Simulation summary

hexagonal La2O3 (P-3m1), vacancy of La, charge -2, spin 1/2, about Cs symmetry, nucleus: La with 7 O at 2.33 to 2.78 Å, 2.78 Å from the atom with the most spin / HSE (remark: this charge is never the stable one; the state is in doubt; the isotropic part lacks core polarization) / smallest-magnitude principal value of the HFC tensor A(¹³⁹La): -5.43 MHz / principal ¹³⁹La hyperfine coupling of second-largest magnitude: -6.00 MHz / eigenvalue of the ¹³⁹La hyperfine interaction tensor with the largest absolute value: 7.92 MHz